GaAl2 (space group I4/mmm), 2.5 GPa by WC => density of states within about 0.2 eV of the Fermi level 0.387 states/eV per atom